DFT results

| Compound | Symmetry | Theory | Result |
|---|---|---|---|
| Ba5Ca | C2/m | r2SCAN | mean Bader basin volume V_Bader of Ba 60.6 Å³; mean Bader basin volume V_Bader of Ca 76.8 Å³ |
| Ta5GaSi2 | I4/mcm | r2SCAN | mean Bader basin volume V_Bader of Ta 15.9 Å³; mean Bader basin volume V_Bader of Ga 17.0 Å³; mean Bader basin volume V_Bader of Si 16.0 Å³ |
| orthorhombic SiAs2 | - | r²SCAN+rVV10 | mean Bader basin volume V_Bader of Si 14.1 Å³; mean Bader basin volume V_Bader of As 27.9 Å³ |
| Zr2TcPd | Fm-3m | r2SCAN | mean Bader basin volume V_Bader of Zr 13.9 Å³; mean Bader basin volume V_Bader of Tc 23.2 Å³; mean Bader basin volume V_Bader of Pd 21.0 Å³ |
| Sm6Co2Ga | #71 | r2SCAN | mean Bader basin volume V_Bader of Sm 25.0 Å³; mean Bader basin volume V_Bader of Co 23.8 Å³; mean Bader basin volume V_Bader of Ga 35.0 Å³ |
| BaPtIn2Sn | #107 | r2SCAN | mean Bader basin volume V_Bader of Ba 27.5 Å³; mean Bader basin volume V_Bader of Pt 29.1 Å³; mean Bader basin volume V_Bader of In 24.0 Å³; mean Bader basin volume V_Bader of Sn 30.9 Å³ |
| PtGaSb | F-43m | r2SCAN | mean Bader basin volume V_Bader of Pt 23.4 Å³; mean Bader basin volume V_Bader of Ga 15.4 Å³; mean Bader basin volume V_Bader of Sb 22.5 Å³ |
| BaZnGa6 | #123 | r2SCAN | mean Bader basin volume V_Bader of Ba 25.7 Å³; mean Bader basin volume V_Bader of Zn 16.3 Å³; mean Bader basin volume V_Bader of Ga 20.4 Å³ |
| Sr5CrN5 | #12 | r2SCAN | mean Bader basin volume V_Bader of Sr 22.2 Å³; mean Bader basin volume V_Bader of Cr 7.6 Å³; mean Bader basin volume V_Bader of N 19.7 Å³ |
| Sr6PN2F3 | #12 | r2SCAN | mean Bader basin volume V_Bader of Sr 19.8 Å³; mean Bader basin volume V_Bader of P 40.9 Å³; mean Bader basin volume V_Bader of N 22.1 Å³; mean Bader basin volume V_Bader of F 18.9 Å³ |
| RhAu2Zn8 | #12 | r2SCAN | mean Bader basin volume V_Bader of Rh 18.9 Å³; mean Bader basin volume V_Bader of Au 21.9 Å³; mean Bader basin volume V_Bader of Zn 13.3 Å³ |
| MgRuGe | #107 | r2SCAN | mean Bader basin volume V_Bader of Mg 5.4 Å³; mean Bader basin volume V_Bader of Ru 22.0 Å³; mean Bader basin volume V_Bader of Ge 18.1 Å³ |
| Sc11Cu4Al9 | Cmmm | r2SCAN | mean Bader basin volume V_Bader of Sc 12.2 Å³; mean Bader basin volume V_Bader of Cu 21.7 Å³; mean Bader basin volume V_Bader of Al 24.3 Å³ |
| CaSnF6 | #148 | r2SCAN | mean Bader basin volume V_Bader of Ca 12.0 Å³; mean Bader basin volume V_Bader of Sn 9.2 Å³; mean Bader basin volume V_Bader of F 17.5 Å³ |
| WPt2 | Immm | r2SCAN | mean Bader basin volume V_Bader of W 13.0 Å³; mean Bader basin volume V_Bader of Pt 16.3 Å³ |
| Ni5Te | #12 | r2SCAN | mean Bader basin volume V_Bader of Ni 10.9 Å³; mean Bader basin volume V_Bader of Te 17.1 Å³ |
| LaAgMgFeO6 | #7 | r²SCAN+U | mean Bader basin volume V_Bader of Ag 13.8 Å³; mean Bader basin volume V_Bader of La 17.4 Å³; mean Bader basin volume V_Bader of Mg 5.2 Å³; mean Bader basin volume V_Bader of Fe 7.0 Å³; mean Bader basin volume V_Bader of O 12.8 Å³ |
| La3MgCo | #12 | r2SCAN | mean Bader basin volume V_Bader of La 31.1 Å³; mean Bader basin volume V_Bader of Mg 34.8 Å³; mean Bader basin volume V_Bader of Co 24.1 Å³ |
| Hf3Au | Pm-3n | r2SCAN | mean Bader basin volume V_Bader of Hf 17.4 Å³; mean Bader basin volume V_Bader of Au 28.2 Å³ |
| CsKCN2 | #8 | r2SCAN | mean Bader basin volume V_Bader of Cs 35.6 Å³; mean Bader basin volume V_Bader of K 22.3 Å³; mean Bader basin volume V_Bader of C 7.2 Å³; mean Bader basin volume V_Bader of N 22.3 Å³ |
| Sr3YbI8 | #8 | r²SCAN+rVV10 | mean Bader basin volume V_Bader of Sr 20.9 Å³; mean Bader basin volume V_Bader of Yb 18.7 Å³; mean Bader basin volume V_Bader of I 51.2 Å³ |
| YNi3ZnB | P6/mmm | r2SCAN | mean Bader basin volume V_Bader of Y 14.5 Å³; mean Bader basin volume V_Bader of Ni 13.3 Å³; mean Bader basin volume V_Bader of Zn 14.0 Å³; mean Bader basin volume V_Bader of B 7.9 Å³ |
| Ba2Au6GaGe | #71 | r2SCAN | mean Bader basin volume V_Bader of Ba 27.5 Å³; mean Bader basin volume V_Bader of Au 28.1 Å³; mean Bader basin volume V_Bader of Ga 12.9 Å³; mean Bader basin volume V_Bader of Ge 14.9 Å³ |
| Mg3AgGa4 | #71 | r2SCAN | mean Bader basin volume V_Bader of Mg 7.0 Å³; mean Bader basin volume V_Bader of Ag 23.1 Å³; mean Bader basin volume V_Bader of Ga 26.6 Å³ |